Calculated properties

α-Al2O3, iron in an interstitial position, charge +2; DFT-r2SCAN (remark: such values missed their lab check, which had only other elements; the ground state's spin is unsure); initial-state Al 2p core-level shift (CLS) in binding energy vs. pristine bulk, mean over 2 atoms 2.2 Å from the defect centre: 1.01 eV; initial-state Al 2p core-level shift (CLS) in binding energy vs. pristine bulk, mean over 6 atoms 2.8 Å from the defect centre: 0.85 eV
AlAs, hydrogen-hydrogen pair (H_i–H_i), charge 0; DFT-r2SCAN (remark: such values missed their lab check, which had only other elements; one k-point can split like atoms by about 0.3 eV); initial-state Al 2p core-level shift (CLS) in binding energy vs. pristine bulk, mean over 4 atoms 2.5 Å from the defect centre: 0.06 eV; initial-state Al 2p core-level shift (CLS) in binding energy vs. pristine bulk, mean over 4 atoms 4.7 Å from the defect centre: 0.01 eV